First-principles data

- monoclinic HfO₂, Zr on the Hf site (Zr_Hf), charge -1, spin 1/2, about C1 symmetry, nucleus: Hf with 7 O at 2.03 to 2.24 Å, 3.34 Å from the atom with the most spin: r2SCAN on HSE06 geometries local spin population from Voronoi analysis 0.051 electrons
- O vacancy near the interface of HfO₂/SiO₂ on Si(001), 1.3 Å into the amorphous SiO2 from interface 4, the lower (001) face of Si against SiO2, at a site bonded to 2 Si, Fermi level at the VBM of Si, against O2 molecules: HSE06 hybrid DFT (remark: one site in one model; not checked against measurements) E_f (q = +2) 6.40 eV, E_f (q = +1) 6.59 eV, E_f (q = 0) 5.59 eV
- bare Ru(0001), reaction Hf(NEtMe)4 → Hf(NEtMe)3* + NEtMe* (Hf(NEtMe)4 = tetrakis(ethylmethylamido)hafnium) at a full inhibitor layer of (dimethylamino)trimethylsilane (bound by SiMe3(NMe2) → SiC5H14N* + ½ H2; 1.9 per nm²), 1.57 nm² cell, gas at 10 Pa: transition-state theory on optB88-vdW//r2SCAN+rVV10 (remark: not checked against measurements; from a constrained structure, not a true saddle; the inhibitors move aside, over an unknown barrier; with estimated vibrations) decadic logarithm of the rate coefficient in s⁻¹ for reaction out of the adsorbed state at 250 °C -11.8
- SiO₂/GaN structure with polar interfaces, N atom (bonded to 1 Si at 1.84 Å and 3 Ga at 1.97 to 2.06 Å; 2.4 Å from the defect's centre; 0.3 Å into the GaN from the interface at the N face (000-1) of GaN) at interstitial H (charge -1; 2.0 Å into the GaN from the interface at the N face (000-1) of GaN) in a stack: PBEsol ΔSCF on HSE06 geometries (remark: atoms' shifts narrowly missed their lab check; one small model of the interface) N 1s BE shift (reference: mean line position inside defect-free GaN) -0.50 eV, N 1s core-level shift in the initial-state approximation, relative to the average for atoms inside the GaN in the absence of the defect -0.61 eV, N 1s core-level shift due to final-state screening, measured from the interior average of the GaN with the defect absent 0.11 eV